Calculated properties

[DFT-r2SCAN] monoclinic Li₃Tb₂DyS₆ (C2/m, No. 12): hole mass (normal to the ab plane) = 0.45 m_e, hole mass (along a) = 2.2 m_e, hole mass (along b) = 2.2 m_e
[DFT-r2SCAN] trigonal Rb₃BiNp₂O₉ (P3̄m1, No. 164): hole mass (in the ab plane) = 2.2 m_e, hole mass (along c) = 1.4 m_e
[r²SCAN+U+rVV10] trigonal KNaWBr₆ (P3̄1c, No. 163): hole mass (in the ab plane) = 2.5 m_e, hole mass (along c) = 3.0 m_e
[r²SCAN+U] triclinic LiMnO(PO₄) (P1̄, No. 2): hole mass (at 2° from c) = 1.4 m_e, hole mass (at 25° from [110]) = 21 m_e
[DFT-r2SCAN] trigonal Cs₃Nb₅O₁₄ (P31m, No. 157): hole mass (in the ab plane) = 5.3 m_e
[r²SCAN+rVV10] monoclinic KInP (C2/m, No. 12): hole mass (at 15° from a) = 0.44 m_e, hole mass (along b) = 2.6 m_e, hole mass (at 15° from the normal to the ab plane) = 2.6 m_e
[DFT-r2SCAN] La(SH)3 (P63/m): hole mass (in the ab plane) = 1.1 m_e, hole mass (along c) = 0.46 m_e
[r²SCAN+U+rVV10] monoclinic Co₂PoO₃Cl₂ (P2₁/m, No. 11): hole mass (along b) = 1.2 m_e, hole mass (along c) = 5.3 m_e, hole mass (normal to the bc plane) = 38 m_e
[DFT-r2SCAN] trigonal Al₂WO₆ (P3̄1m, No. 162): hole mass (in the ab plane) = 2.8 m_e, hole mass (along c) = 0.40 m_e
[r²SCAN+rVV10] tetragonal Cs₂MgGeTe₄ (I4̄2m, No. 121): hole mass (in the ab plane) = 0.83 m_e, hole mass (along c) = 1.0 m_e
[DFT-r2SCAN] triclinic Ba₃Al₃N₅ (P1̄, No. 2): hole mass (at 12° from c) = 0.80 m_e, hole mass (at 8° from a) = 3.0 m_e, hole mass (at 9° from the normal to the ac plane) = 8.0 m_e
[r²SCAN+rVV10] PbH2F6 (C2/c): hole mass (at 5° from c) = 9.2 m_e, hole mass (along b) = 9.6 m_e, hole mass (at 5° from the normal to the bc plane) = 22 m_e
[r²SCAN+rVV10] CuGa2Se3Cl (Cm): hole mass (along b) = 0.32 m_e, hole mass (at 2° from c) = 1.7 m_e, hole mass (at 2° from the normal to the bc plane) = 34 m_e
[DFT-r2SCAN] monoclinic Ca₂SiO₄ (calcium orthosilicate) (C2/c, No. 15): hole mass (along c) = 2.1 m_e, hole mass (along b) = 15 m_e, hole mass (normal to the bc plane) = 20 m_e
[DFT-r2SCAN] Li4GeS4 (Pnma): hole mass (along c) = 0.98 m_e, hole mass (along b) = 1.7 m_e, hole mass (along a) = 4.3 m_e
[r²SCAN+rVV10] TlCu2TeCl8 (P-1): hole mass (along [11−1]) = 0.54 m_e, hole mass (at 18° from [1−11]) = 7.5 m_e, hole mass (at 14° from [011]) = 17 m_e
[r²SCAN+rVV10] BaAg2Se2 (I41/amd): hole mass (in the ab plane) = 0.55 m_e, hole mass (along c) = 1.6 m_e
[DFT-r2SCAN] orthorhombic LiCaBO₃ (lithium calcium borate) (Pbca, No. 61): hole mass (along b) = 1.6 m_e, hole mass (along a) = 4.8 m_e, hole mass (along c) = 10 m_e
[DFT-r2SCAN] tetragonal Hf₃Pd₄Bi₂Sb₂ (I4̄2m, No. 121): hole mass (in the ab plane) = 0.35 m_e, hole mass (along c) = 8.0 m_e
[DFT-r2SCAN] Lu2(CN2)3 (R32): hole mass (in the ab plane) = 2.9 m_e, hole mass (along c) = 0.51 m_e
[r²SCAN+U] orthorhombic Ba₂Sm₂Fe₄O₁₁ (Cmmm, No. 65): hole mass (along c) = 1.6 m_e, hole mass (along a) = 1.7 m_e, hole mass (along b) = 37 m_e
[DFT-r2SCAN] Th4NpS10 (I4/m): hole mass (in the ab plane) = 2.9 m_e, hole mass (along c) = 1.2 m_e
[r²SCAN+U+rVV10] Na2TlTiBr6 (P1): hole mass (at 23° from the normal to the bc plane) = 1.8 m_e, hole mass (at 11° from [1−1−1]) = 2.8 m_e, hole mass (at 20° from [01−1]) = 11 m_e
[r²SCAN+rVV10] triclinic ScPS₄ (scandium thiophosphate) (P1̄, No. 2): hole mass (at 6° from b) = 1.1 m_e, hole mass (at 6° from the normal to the ab plane) = 1.4 m_e, hole mass (at 2° from the normal to the bc plane) = 2.7 m_e